{"compound": "tetragonal LaCo₈Si₅", "space_group": "No. 140", "method": "GGA-PBE", "formation energy [eV/atom]": -0.51}
{"compound": "CaPbZrHfO6", "space_group": "I-4", "method": "r²SCAN", "remark": "doubtful: it includes the strain energy of another functional's geometry", "formation energy [eV/atom]": -3.21}
{"compound": "tetragonal Bi₂O₂Te", "space_group": "No. 139", "method": "r²SCAN", "formation energy [eV/atom]": -0.98}
{"compound": "monoclinic Al₅In₃P₂N₂Sb₄", "space_group": "No. 8", "method": "PET-OMat-S (machine-learned potential)", "formation energy [eV/atom]": -0.16}
{"compound": "trigonal InB₅N₆", "space_group": "No. 156", "method": "rev-vdW-DF2", "remark": "doubtful: it includes the strain energy of another functional's geometry", "formation energy [eV/atom]": -0.60}
{"compound": "monoclinic SrNiSi₂O₆", "space_group": "No. 15", "method": "PBE+U", "formation energy [eV/atom]": -2.94}
{"compound": "rhombohedral In₆AlP₄As₃", "space_group": "No. 160", "method": "PET-OMat-S (machine-learned potential)", "formation energy [eV/atom]": -0.26}
{"compound": "hexagonal Ni₃CuBi₂", "space_group": "No. 187", "method": "AM05", "formation energy [eV/atom]": 0.26}
{"compound": "orthorhombic Fe₁₄CoNi", "space_group": "No. 65", "method": "MACE-MPA-0 (machine-learned potential)", "formation energy [eV/atom]": 0.01}
{"compound": "tetragonal Pt₂Co₃Ni₃", "space_group": "No. 99", "method": "GGA-PBE", "remark": "doubtful: it includes the strain energy of another functional's geometry", "formation energy [eV/atom]": -0.05}
{"compound": "orthorhombic LiPb", "space_group": "No. 43", "method": "PBE+D3(BJ)", "formation energy [eV/atom]": -0.23, "expt.": "LiPb (ζ): formation enthalpy -61.2 kJ/mol"}
{"compound": "Ga4As", "space_group": "P-43m", "method": "rev-vdW-DF2", "formation energy [eV/atom]": 0.15}
{"compound": "cubic NbRu₂Ag", "space_group": "No. 225", "method": "GGA-PBE", "formation energy [eV/atom]": 0.19}
{"compound": "AgCuSe", "space_group": "Cmcm", "method": "MACE-MPA-0+D3(BJ) (machine-learned potential)", "formation energy [eV/atom]": -0.02}
{"compound": "rhombohedral InGaPSb", "space_group": "No. 160", "method": "MACE-MPA-0 (machine-learned potential)", "formation energy [eV/atom]": -0.10}
{"compound": "hexagonal Zr₅NiSb₃", "space_group": "No. 193", "method": "GGA-PBE", "formation energy [eV/atom]": -0.72}
{"compound": "trigonal MgZn₅S₆", "space_group": "No. 156", "method": "PET-OMat-S (machine-learned potential)", "formation energy [eV/atom]": -0.91}
{"compound": "hexagonal Nb₅N₆", "space_group": "No. 193", "method": "GGA-PBE", "formation energy [eV/atom]": -1.14}
{"compound": "orthorhombic TiVSi₂", "space_group": "No. 71", "method": "PET-MAD-S 1.6 (machine-learned potential)", "formation energy [eV/atom]": -0.41}
{"compound": "tetragonal KScZr₂O₆", "space_group": "No. 121", "method": "GGA-PBEsol", "formation energy [eV/atom]": -3.13}
{"compound": "orthorhombic BeZn₂Se₃", "space_group": "No. 71", "method": "LDA", "formation energy [eV/atom]": -0.34}
{"compound": "cubic Si₃Ge₅", "space_group": "No. 215", "method": "GGA-PBEsol", "formation energy [eV/atom]": 0.02}
{"compound": "trigonal ZrSiC₂", "space_group": "No. 156", "method": "LDA", "remark": "doubtful: it includes the strain energy of another functional's geometry", "formation energy [eV/atom]": -0.03}
{"compound": "TlNbSe2Te2", "space_group": "P-6m2", "method": "r²SCAN+D3(BJ)", "formation energy [eV/atom]": -0.15}
{"compound": "trigonal HfTeSe", "space_group": "No. 156", "method": "rev-vdW-DF2", "formation energy [eV/atom]": -1.08}
{"compound": "triclinic Na₁₁Li₃Ni₂O₉", "space_group": "No. 1", "method": "PBE+U", "formation energy [eV/atom]": -1.49}
{"compound": "cubic Zr₄Co₇Ge₆", "space_group": "No. 229", "method": "r²SCAN", "formation energy [eV/atom]": -0.54}
{"compound": "orthorhombic GaB₃SbAs₃", "space_group": "No. 46", "system": "Cm order with 42% unlike pairs", "method": "PBE+D3(BJ)", "remark": "doubtful: it includes the strain energy of another functional's geometry", "formation energy [eV/atom]": 0.23}
{"compound": "tetragonal SnHfO₂S", "space_group": "No. 123", "method": "GGA-PBEsol", "formation energy [eV/atom]": -1.92}
{"compound": "tetragonal Mo₅Co₃Pt₂", "space_group": "No. 123", "method": "rev-vdW-DF2", "remark": "doubtful: it includes the strain energy of another functional's geometry", "formation energy [eV/atom]": -0.12}
{"compound": "K2CdZnP2", "space_group": "P-6m2", "method": "r²SCAN", "formation energy [eV/atom]": -0.50}
{"compound": "WP2", "space_group": "I4/mmm", "method": "r²SCAN+D3(BJ)", "formation energy [eV/atom]": 0.03}